{"formula": "Pt2CuAl6", "sg": "P-3m1", "case": "(10-10) surface, 14.3 Å film", "xc": "GGA-PBE", "mean NN distance [Å]": 2.510, "geometric slab thickness excluding atomic radii [Å]": 13.10, "shortest interatomic contact [Å]": 2.432}